Calculated properties

Q: What does rev-vdW-DF2 give for dissociation of adsorbed NHNH into 2 adsorbed NH on Mo(321) (remark: this method missed its lab check)?
A: The barrier height from the adsorbed reactant to the transition state is 0.18 eV and the TS energy vs. gas-phase reactant is -3.41 eV.

Task: estimate the r2SCAN+rVV10//rev-vdW-DF2 result for the reaction tmeda* → CH3N(CH2)CH2CH2N(CH3)CH3* + H* on Si-terminated CoSi2(111) (tmeda: tetramethylethylenediamine) (remark: the same calculation in rev-vdW-DF2 missed its lab check).
Answer: barrier height from the adsorbed reactant to the transition state 1.03 eV and TS energy vs. gas-phase reactant -0.84 eV

Task: estimate the optB88-vdW//rev-vdW-DF2 result for the elementary step CHCCHCHCHC* + * → CHCCH* + CHCHC* on Rh(211) (remark: the same calculation in rev-vdW-DF2 missed its lab check).
Answer: barrier height from the adsorbed reactant to the transition state 1.43 eV

Task: estimate the rev-vdW-DF2 result for the dissociation of adsorbed SiH2Br into adsorbed SiHBr and H on Si/Ti-terminated C54 TiSi2(131) (a < b < c setting) (remark: this method missed its lab check; the barrier may be too low, as DFT didn't follow the whole path).
Answer: barrier height from the adsorbed reactant to the transition state 0.45 eV